amorphous InGaZnO4 of low density (5.24 g/cm³), O atom (bonded to 2 Ga and 1 Zn; 3.11 Å from the defect) at an O vacancy holding one H (charge -1; as H on metal; the missing O was bonded to 1 Ga and 2 Zn; nearest metals Zn at 1.3 Å, Zn at 1.6 Å, Ga at 1.7 Å, In at 3.1 Å and Zn at 3.5 Å) by HSE06 on r2SCAN geometries (remark: such values missed their lab check; a learned potential made the glass; metals trap two of the electrons, and in HSE06 such forms are almost never as stable as charge +1) => oxygen-17 quadrupolar coupling C_Q 3.87 MHz